DFT results

Calculations on the (001) face of chalcopyrite As2CdSi (top layer half a layer of As, then CdSi, from the bulk band edges) with HSE06 yield an electron affinity of 4.09 eV. Experiment gives As2CdSi (chalcopyrite, I-42d) an electron affinity of 3.85 eV. With r²SCAN+rVV10, we obtain for the (001) surface of In3GaSb4 (I-42m) (ending in half a plane of In over 2 Sb, from the bulk band edges) an electron affinity of 4.27 eV. Calculations on the (11-1) face of monoclinic BiO5PbV (#12) (top layer Pb, then O, from the bulk band edges) with r2SCAN yield an electron affinity of 2.34 eV. With r2SCAN, we obtain for the (100) face of monoclinic Ca3Ge2P4 (#14) (top layer Ca (out of CaGe), then half a layer of P, Ge, 2 Ca, Ge (out of CaGe) and P, from the bulk band edges) an electron affinity of 1.01 eV. With r²SCAN+rVV10, we obtain for the (10-1) surface of Ba2GeSe4 (P21/m) (ending in Ba over Se, from the bulk band edges) an electron affinity of 2.50 eV. With HSE06, we obtain for the (111) face of orthorhombic BaS3 (#18) (top layer S, then Ba, from the bulk band edges) an electron affinity of 3.15 eV. With r2SCAN, we obtain for the (11-1) face of monoclinic O4PdSe (#15) (top layer O (out of SeO2), then SeO (out of SeO2) and O, from the bulk band edges) an electron affinity of 5.48 eV. Calculations on the (110) face of monoclinic Cu2S3SeSiZn (#8) (top layer half a layer of Zn, then Se, from the bulk band edges) with HSE06 yield an electron affinity of 3.23 eV.